Mg$_2$O$_7$Ta$_2$ in C2/m; DFT (PBEsol); density 5.823 g/cm³; mean distance to the nearest neighbour 1.896 Å; lattice constant a 6.534 Å; lattice constant b 8.774 Å; lattice constant c 5.297 Å; β of the conventional cell 101.0 °
AlBa$_2$Zn$_7$ in P-4m2; DFT (PBEsol); density 5.948 g/cm³; mean distance to the nearest neighbour 2.758 Å; mean distance from the Ba site to its 16 nearest neighbours 3.451 Å